Calculated properties

- bare (100) face of TiN, tricarbonyl(trimethylenemethane)ruthenium adsorbed on a full inhibitor layer of butylsilane (bound by SiH3(nBu) → SiC4H11* + ½ H2; 5.6 per nm²), less one molecule per cell,, 1.78 nm² supercell: rev-vdW-DF2//r2SCAN+rVV10 (remark: not checked against measurements) E_ads of the molecule (negative = bound) -0.47 eV
- amorphous HfO2 with 6.7 OH per nm², (cyclopentadienyl)trimethoxohafnium adsorbed on a full inhibitor layer of butanethiol (bound by BuSH + OH* → C4H9S* + H2O; 3.3 per nm²), less one molecule per cell,, 1.19 nm² cell: HSE06-D3(BJ)//r2SCAN+rVV10 (remark: not checked against measurements; one patch of a glass that a learned potential made) E_ads of the molecule (negative = bound) -1.54 eV
- amorphous SiO₂ surface with an OH density of 4.1 nm⁻², reaction O-H* + CCTBA → O-Co2(CO)6(C6H10·H)* (CCTBA = dicobalt hexacarbonyl tert-butylacetylene) at a full inhibitor layer of (dimethylamino)trimethylsilane (bound by SiMe3(NMe2) + H* → SiC3H9* + C2H7N; 2.8 per nm²), less one molecule per cell,, 1.45 nm² supercell, gas pressure 10 Pa: transition-state theory on HSE06-D3(BJ)//r2SCAN+rVV10 (remark: not checked against measurements; its electronic state is in doubt; no saddle was found; one patch of a glass that a learned potential made; the product can fall back, so it assumes a further step that takes 1 s; the products lie above the transition state; the slab has a lower form; with estimated vibrations) log10 of the net rate per site in s⁻¹ at 150 °C, for this reaction in the absence of competing ones -28.8, log10 of the net rate per site in s⁻¹ at 250 °C, for this reaction in the absence of competing ones -26.4, log10 of the net rate per site in s⁻¹ at 350 °C, for this reaction in the absence of competing ones -24.8
- clean W(110), reaction [C3H4F3S]* + MoCl5 → Cl* + [C3H4F3S]MoCl4* at a full inhibitor layer of CF3C2H4SH (bound by CF3C2H4SH → C3H4SF3* + ½ H2; 6.1 per nm²), less one molecule per cell,, 1.48 nm² supercell: rev-vdW-DF2//r2SCAN+rVV10 (remark: not checked against measurements; the reference layer relaxed to a lower form) energy of the adsorbed products relative to the separated reactants -2.92 eV, energy of the separated products relative to the separated reactants 0.26 eV
- clean Cu(111), reaction Ta(NMe2)5 → C10H29N5Ta* + H* (by C-H scission; Ta(NMe2)5 = pentakis(dimethylamido)tantalum) at a full inhibitor layer of aniline (bound by aniline → C6H6N* + ½ H2; 5.4 per nm²), less one molecule per cell,, 1.48 nm² supercell: r2SCAN+rVV10 (remark: not checked against measurements; from a constrained structure, not a true saddle) ETS relative to the separated reactants 2.99 eV, reaction barrier from the adsorbed state 3.66 eV, shift of the transition-state energy by the inhibitor, inhibited less uninhibited surface, each at its best site 3.64 eV
- clean Ru(0001), reaction Ru(tmm)(CO)3 → C7H5O3Ru* + H* (by C-H scission; Ru(tmm)(CO)3 = tricarbonyl(trimethylenemethane)ruthenium) at a full inhibitor layer of diethyl disulfide (bound by Et2S2 → 2 C2H5S*; 2.5 per nm²), 1.57 nm² supercell: rev-vdW-DF2//r2SCAN+rVV10 (remark: not checked against measurements; an unconfirmed saddle; the inhibitors move aside, over an unknown barrier) ETS relative to the separated reactants 0.78 eV, reaction barrier from the adsorbed state 1.14 eV, shift of the transition-state energy by the inhibitor, inhibited less uninhibited surface, each at its best site 3.82 eV
- β-phase Si₃N₄ (0001) facet with areal densities [Si-H] = 6.0 nm⁻² and [NH] = 6.0 nm⁻², reaction Si-H* + Ru(dmbd)(CO)3 → Si-Ru(CO)3(dmbd·H)* (Ru(dmbd)(CO)3 = tricarbonyl(2,3-dimethylbutadiene)ruthenium), 1.50 nm² supercell, gas pressure 10 Pa: transition-state theory on HSE06-D3(BJ)//r2SCAN+rVV10 (remark: r2SCAN+rVV10 missed its lab check on sticking probabilities; the product can fall back, so it assumes a further step that takes 1 s; with estimated vibrations) log10 of the net rate per site in s⁻¹ at 150 °C, for this reaction in the absence of competing ones -19.0, log10 of the net rate per site in s⁻¹ at 250 °C, for this reaction in the absence of competing ones -18.1, log10 of the net rate per site in s⁻¹ at 350 °C, for this reaction in the absence of competing ones -17.4, log10 of the net rate per site in s⁻¹ at 450 °C, for this reaction in the absence of competing ones -16.9
- Mo(110), with half a layer of O in threefold hollows (2×1), reaction Ru(tmm)(CO)3 → RuC6H6O2* + CO* (Ru(tmm)(CO)3 = tricarbonyl(trimethylenemethane)ruthenium), 1.12 nm² cell: RPBE//r2SCAN+rVV10 (remark: r2SCAN+rVV10 missed its lab check on barriers) ETS relative to the separated reactants 1.65 eV